Q: What does ωB97M-V//r2SCAN+rVV10 give for the reaction O-H* + O-SiH3* → (O)2SiH2* + H2 (later ligand exchange; following O-H* + SiH3(NiPr2) → O-SiH3* + HNiPr2; the grafted Si is bonded to one O of the surface) on amorphous SiO2 with a surface OH concentration of 4.1 per nm² (1.45 nm² simulation cell) (remark: not checked against measurements; one patch of a glass that a learned potential made)?
A: The ΔE to the non-interacting products (reaction energy) is -0.71 eV, the reaction energy to the adsorbed products, before desorption is -0.78 eV and the desorption energy of the volatile product is 0.07 eV.

Task: estimate the r2SCAN+rVV10//rev-vdW-DF2 result for Al(CH3)F(a) → Al(CH3)(a) + F(a) on the Rh(211) facet (remark: this method puts whole depositions too far uphill; the slab's lower magnetic state isn't used).
Answer: reaction energy at infinite separation of the adsorbed species 0.33 eV

Task: estimate the rev-vdW-DF2 result for the reaction Ru(C6H6)(chd)* → Ru(C6H6)* + chd* on Al-terminated RuAl(100) (chd: 1,3-cyclohexadiene) (remark: this method puts whole depositions too far uphill).
Answer: reaction energy at infinite separation of the adsorbed species -2.74 eV

Task: estimate the r2SCAN+rVV10 result for the reaction Si-Si + HF → Si-F + H-Si of one molecule with one Si-Si bond in hydrogenated amorphous Si network (H12Si108) in which 10% of the atoms are H (at one representative 2.37 Å bond, attacked Si coordinated to 4 Si, leaving Si coordinated to 4 Si at 90°, 96° and 116° to that bond) (remark: this method missed its lab check on reaction energies; a learned potential made the glass; some cells of the glass have a lower form).
Answer: reaction energy relative to the gas-phase molecule and the pristine glass (negative = exothermic) -0.47 eV

Q: What does RPBE//rev-vdW-DF2 give for the reaction CHOH* → COH* + H* on Al/Rh-terminated RhAl(110) (remark: not checked against measurements)?
A: The reaction energy at infinite separation of the adsorbed species is -0.14 eV.

Task: estimate the r2SCAN+rVV10//rev-vdW-DF2 result for the decomposition of adsorbed CH2NH2 to adsorbed CHNH2 and adsorbed H on silicon-terminated TiSi(210) (indexed with b < c < a) (remark: not checked against measurements).
Answer: reaction energy at infinite separation of the adsorbed species -0.14 eV

Task: estimate the HSE06-D3(BJ)//r2SCAN+rVV10 result for the reaction H* + H* → H2(g) (recombinative desorption) at the two atoms of one dimer (Si-H and Si-H) on otherwise clean Si(001)-2×1 with one C atom in the nearest like top site not bonded to the site (2.36 nm² simulation cell) (remark: not checked against measurements).
Answer: ΔE to the non-interacting products (reaction energy) 2.07 eV, reaction energy to the adsorbed products, before desorption 1.98 eV and desorption energy of the volatile product 0.09 eV

Task: estimate the r2SCAN+rVV10 result for the reaction RuCpEt(CO)2 → Ru(C5H5)Et(CO)* + CO* (RuCpEt(CO)2 = dicarbonyl(cyclopentadienyl)(ethyl)ruthenium) at a full inhibitor layer of acetylacetone (enol) (bound by Hacac → C5H7O2* + ½ H2; 2.5 per nm²), less one molecule per cell, on clean Ru(0001) (1.57 nm² periodic slab model) (remark: not checked against measurements).
Answer: E(adsorbed products) − E(separated reactants) -1.70 eV

Q: What does r2SCAN+rVV10//rev-vdW-DF2 give for the reaction IrF5* → IrF4* + F* on Ir(111) (remark: this method puts whole depositions too far uphill)?
A: The reaction energy at infinite separation of the adsorbed species is -0.21 eV.

Q: What does RPBE//rev-vdW-DF2 give for loss of a C atom from CNH2* to the N/Ti-terminated TiN(100) surface, leaving NH2* + C* (remark: not checked against measurements)?
A: The reaction energy at infinite separation of the adsorbed species is 0.07 eV.

Q: What does rev-vdW-DF2//r2SCAN+rVV10 give for the reaction MoCl5 → MoCl4* + Cl* at a full inhibitor layer of pentanenitrile (bound by BuCN → C5H8N* + ½ H2; 2.7 per nm²) on clean W(110) (1.48 nm² periodic slab model) (remark: not checked against measurements; the inhibitors move aside, over an unknown barrier)?
A: The E(adsorbed products) − E(separated reactants) is -1.81 eV.

Task: estimate the r2SCAN+rVV10//rev-vdW-DF2 result for the reaction Ta(CH3OH)(NH)* → Ta(NH)* + CH3OH* on N-terminated ε-TaN(10-11) (remark: this method puts whole depositions too far uphill).
Answer: reaction energy at infinite separation of the adsorbed species -0.15 eV